Computed values

## wurtzite aluminum nitride (P6₃mc, no. 186), P atom occupying a N lattice site, charge +4, atom: Al with 4 N at 1.83 to 2.01 Å, 2 Al at 2.55 to 2.56 Å and 1 P at 2.57 Å, 2.6 Å from the defect
HSE06 ΔSCF on r2SCAN geometries results
remark: such values missed their lab check, which had only other elements; metastable, as the same atoms form a lower defect; an unsure alignment
Al 2p core-electron binding energy shift (ΔCEBE) relative to the pristine lattice: 2.15 eV

## a-ZrO₂/a-Al₂O₃ stack, Al atom (bonded to 5 O at 1.76 to 2.22 Å; 2.4 Å from the defect's centre; 4.2 Å into the amorphous Al2O3 from the interface) at an O vacancy (charge +2; 3.0 Å into the amorphous Al2O3 from the interface) in a stack
PBEsol ΔSCF on HSE06 geometries results
remark: atoms' shifts narrowly missed their lab check; one small model of the interface; includes a wider rearrangement of the stack; the frozen core made Al's shifts 12% off in test molecules
Al 2p chemical shift from the average binding energy in the bulk-like region of the amorphous Al₂O₃ in the absence of the defect: 0.56 eV
initial-state contribution to the Al 2p core-level shift relative to the mean line position inside defect-free amorphous Al₂O₃: 0.68 eV
total minus initial-state Al 2p BE shift, both measured from the mean line inside the amorphous Al₂O₃ with the defect absent: -0.12 eV

## α-Al2O3 (R-3c), La on Al's site next to La on Al's site, charge 0, atom: Al with 6 O at 1.83 to 2.12 Å, 4.7 Å from the defect
PBEsol ΔSCF on r2SCAN geometries results
remark: such values missed their lab check, which had only other elements
Al 2p core-electron binding energy shift (ΔCEBE) relative to the pristine lattice: 0.26 eV

## monoclinic HfO2 (P21/c), Al on Hf's site next to W on Hf's site, charge +1, atom: Al with 6 O at 1.85 to 2.16 Å, part of the defect
HSE06 ΔSCF on r2SCAN geometries results
remark: such values missed their lab check, which had only other elements
ΔEB(Al 2p) relative to Al_Hf (q = -1): 0.29 eV

## a-Al₂O₃/bixbyite In₂O₃(001), Al atom (bonded to 1 F at 1.73 Å and 4 O at 1.80 to 1.96 Å; bonded to the added F; 1.7 Å into the amorphous Al2O3 from the interface) at an O vacancy with added F (charge +1; 1.4 Å into the amorphous Al2O3 from the interface) in a stack
PBEsol ΔSCF on HSE06 geometries results
remark: atoms' shifts narrowly missed their lab check; one small model of the interface; the frozen core made Al's shifts 12% off in test molecules
Al 2p core-level shift (CLS) referenced to the same atom in the defect-free cell: 0.56 eV
initial-state term of ΔEB(Al 2p) relative to the same atom in the defect-free model: 0.48 eV
ΔEB^final(Al 2p), screening term only, vs. the same atom without the defect: 0.08 eV